First-principles data

amorphous In-Ga-Zn-O (In:Ga:Zn = 1:1:4), Zn atom (bonded to 4 O; 3.47 Å from the defect) at interstitial H (charge +1; as a hydroxyl; nearest metals Zn at 2.3 Å, Zn at 2.4 Å, Zn at 2.4 Å, Zn at 2.6 Å and Zn at 2.7 Å) / HSE06 on r2SCAN geometries (remark: such values missed their lab check; a learned potential made the glass; includes a lasting rearrangement of the glass) / C_Q (e²qQ/h) of ⁶⁷Zn: -10.6 MHz
α-quartz SiO2 (P3221), interstitial Ag, charge 0, spin 1/2, about C2 symmetry, nucleus: O with 2 Si at 1.63 to 1.64 Å and 1 Ag at 2.36 Å, 2.36 Å from the atom with the most spin, mean of 2 alike / DD-PBE0 on HSE06 geometries (remark: this charge is never the stable one) / ¹⁷O isotropic hyperfine coupling constant: -15.8 MHz / b(¹⁷O) in A∥ = a + 2b: -1.48 MHz / ¹⁷O NQCC: -5.56 MHz / Voronoi spin population of the atom: 0.013 electrons
TiSi₂ (titanium disilicide) (Fddd), isolated [001] wire in vacuum, 0.79 nm in diameter,, with a the shortest axis and c the longest, 30 atoms per repeat, as Ti10Si20, 300 K, current along the wire / r²SCAN (remark: not checked against measurements; partly reconstructed from the ideal cut; gapped, so only thermal carriers conduct and the value is very unsure) / ballistic Landauer conductance: 0.147 G₀ / conductance per unit cross-section in the ballistic limit: 0.0232 ×10¹⁵ S/m² / ballistic conductance per unit area relative to bulk: 0.0433 / bulk-normalized conductivity (CRTA, same τ as bulk): 0.0071
amorphous In-Ga-Zn-O (In:Ga:Zn = 3:1:1), O atom (of a hydroxyl; neighbours In at 2.14 Å (which has 4 O), In at 2.25 Å (6 O), In at 2.40 Å (6 O); H at 0.990 Å; 0.99 Å from the defect) at interstitial H (charge +1; as a hydroxyl; nearest metals In at 2.6 Å, In at 2.7 Å, In at 2.8 Å, Ga at 2.8 Å and In at 3.0 Å), 1 eV broadening, energy scale calibrated to ZnO's measured peak / r2SCAN with half a core hole (remark: not checked against measurements; a learned potential made the glass) / cross section at the 1st of 3 maxima in the O K-edge NEXAFS spectrum: 0.87 Mb / cross section at the 2nd of 3 maxima in the O K-edge NEXAFS: 1.44 Mb / photoabsorption cross-section σ at the 3rd of 3 O K-edge peaks: 1.55 Mb
Cl-atom loss on electron ionization of gaseous CCl₃I (products: CCl₂I⁺ + Cl + 2 e⁻) / PBE0-D3(BJ)//ωB97X-D3(BJ) / thermochemical onset at 0 K: 10.59 eV
solid Ru(C6H4N)(C5H5) (C6H4N has SMILES [N-]=C=C1C=CC=C1), molecular crystal, space group P212121, 4 formula units per primitive cell, hypothetical packing copied from the Fe analogue / r2SCAN+rVV10//rev-vdW-DF2 (remark: the same calculation in rev-vdW-DF2 missed its lab check on differences between like compounds) / static energy of sublimation ΔE_sub, phonons and molecular vibrations excluded: 111.4 kJ mol⁻¹ / subl. enthalpy (298 K): 105.4 kJ mol⁻¹
AuNaSn (Pnma), r2SCAN structure, axes b < a < c / PBEsol + Boltzmann transport with a constant mean free path (remark: the same calculation in r2SCAN missed its lab check) / weak-field ordinary Hall coefficient at 295 K with the magnetic field along the a axis: 0.417 ×10⁻¹⁰ m³/C / ordinary Hall effect (OHE) coefficient in a weak b-axis magnetic field at 295 K (negative for electrons): -4.45 ×10⁻¹⁰ m³/C / RH (ordinary, B → 0, B ∥ c, T = 295 K, negative if electron-like): -3.97 ×10⁻¹⁰ m³/C / ordinary ⟨RH⟩ (295 K, B → 0, orientation average): -2.67 ×10⁻¹⁰ m³/C
hydroxyl-terminated MgO(111) slab with 13.1 bridging OH per nm², modified by substituting Cl for 6.6 OH per nm², reaction OH(surface) + HCl(g) → Cl(surface) + H2O(g), 0.92 nm² cell / HSE06//r2SCAN+rVV10 (remark: not checked against measurements) / ΔEr averaged over coverage from 0 to this value: 0.17 eV / average ΔE of reaction over the coverage range from 3.3 per nm² to the present coverage: 0.56 eV
bare TiN(100) slab, bis(tert-butylimido)bis(dimethylamido)molybdenum adsorbed on a full inhibitor layer of pyridine (bound by pyridine → C5H4N* + ½ H2; 4.5 per nm²), 1.78 nm² cell, gas at 10 Pa / transition-state theory on r2SCAN+rVV10 (remark: not checked against measurements; with estimated vibrations) / log10 of the equilibrium fractional coverage by the intact molecule at 250 °C, ignoring reactions: -9.9
a Si dangling bond (backed by two Si and one Ge) near the interface of HfO2/SiO2 on Si0.75Ge0.25(001) strained to Si, 0.4 Å into the Si0.75Ge0.25 from interface 1, the upper (001) face of Si0.75Ge0.25 against SiO2, total charge 0, reaction: among the atoms of Si• + HF, a step that breaks Ge-Si, Hf-F and O-H and forms Si-F and Si-H / HSE06 (remark: one path at one site in one model; a more direct path may be much lower; not checked against measurements) / forward barrier height: 2.98 eV / reverse reaction barrier: 2.06 eV
dissociation of adsorbed SiHCl₂ into SiCl₂* and H* on Si-terminated Mo₅Si₃(110) / optB88-vdW//rev-vdW-DF2 (remark: the same calculation in rev-vdW-DF2 missed its lab check) / activation barrier relative to the adsorbed reactant: 0.72 eV
tetragonal germanium(IV) oxide, O vacancy (V(O)), in its lowest form at each charge / r²SCAN (remark: not checked against measurements) / lowest diagonal component of the elastic dipole tensor in its principal axes, for charge state +2 and a Fermi level at the valence band edge (positive if it swells the crystal): -4.5 eV / elastic dipole tensor, middle principal component, q = +2, EF at VBM, positive if the defect expands the lattice: 7.2 eV / elastic dipole tensor, max. principal value (q = +2, EF at VBM, > 0 for expansion): 13.3 eV
gaseous RuCpEt(CO)2, name: dicarbonyl(cyclopentadienyl)(ethyl)ruthenium / binary-encounter-Bethe (BEB) theory on Hartree-Fock orbitals with an ωB97M-V threshold (remark: not checked against measurements; Hartree-Fock's electronic state may differ from DFT's) / total electron ionization (EI) cross-section maximum: 25.8 Å² / electron energy at which the ionization cross section peaks: 81 eV
crystalline InGaZnO₄ (R3m) at a substitutional Ge doping level of 3.1×10²¹/cm³ (Zn-site fraction 25%), crystal with Ga and Zn in separate layers, periodic array of neutral dopants, at the undoped r2SCAN lattice, no spin-orbit coupling / TASK on r2SCAN geometries (remark: not checked against measurements) / ΔEC on doping (host-core aligned): -0.561 eV / fraction of spectral weight preserved at the conduction band edge: 92 % / fraction of the conduction band edge state on germanium: 6.2 %
a 5-atom Co cluster on bare Si(100), with buckled dimers (p(2×2)), lowest form found, unreacted with the surface / rev-vdW-DF2 (remark: the same calculation in r2SCAN+rVV10 missed its lab check; an atom lies within the surface; may include a change of the surface itself; rests on an intact structure that is metastable against reacting with the surface; its magnetic state differs between methods) / E_(N−1) + E1 − EN (adsorbed clusters and isolated adatom): 0.57 eV
4H-SiC(0001), with one OH on each top Si atom, Hf atom (bonded to 4 O, and to 3 O of the surface) of intact adsorbed Hf(OMe)4, coverage 1.02 per nm² / r2SCAN on r2SCAN+rVV10 geometries (remark: an idealized termination) / Q_Bader of Hf (ground state): 2.63 e / Bader charge of Hf with the core hole (hole charge included): 2.77 e / change in adsorbate Bader electron population from the ground state to the core-hole state (overestimates electron transfer): 0.22